We ran r²SCAN+rVV10 on a gain peak (mostly the antisymmetric deformation of CH3 bonded to Si) in the infrared difference spectrum (after less before, reacting groups only, field normal to the surface, 20 cm-1 line width) of the step O-H* + SiMe3(OEt) → O-SiMe2(OEt)* + CH4 on α-cristobalite SiO2(101) surface with 4.9 single silanol groups per nm² (1.6 nm² supercell) (remark: not checked against measurements; the product may have lower forms) and found that its IR intensity increase ΔI per cell, as one line of the same peak height is 6.1 km/mol.